Computed values

Mg2YAu [Cmcm], (110) surface, 12.1 Å film; r2SCAN+SOC; work function 3.77 eV
TaCrAlC, (10-10)-oriented film, thickness t ≈ 8 Å (ordered-cell indices); PBEsol; work function 4.22 eV